Crystal; Symmetry; Functional; Computed band-gap energy [eV]
MgLaPdSi2; F222; r²SCAN; 0.00